{"compound": "K2AuBi intermetallic", "space_group": "#63", "method": "r²SCAN+rVV10", "ν_NQR of the highest-frequency ²⁰⁹Bi line [MHz]": 62.8}
{"compound": "BiAlBr6", "space_group": "P-1", "method": "r²SCAN+rVV10", "ν_NQR of the highest-frequency ²⁰⁹Bi line [MHz]": 75.9}
{"compound": "Bi2ClF", "space_group": "C2/m", "method": "r²SCAN", "ν_NQR of the highest-frequency ²⁰⁹Bi line [MHz]": 293.2}
{"compound": "tetragonal BiOCl", "method": "r²SCAN", "ν_NQR of the highest-frequency ²⁰⁹Bi line [MHz]": 23.9}
{"compound": "lithium strontium bismuth telluride (Li4SrBi2Te)", "space_group": "#123", "method": "r²SCAN+rVV10", "ν_NQR of the highest-frequency ²⁰⁹Bi line [MHz]": 180.65}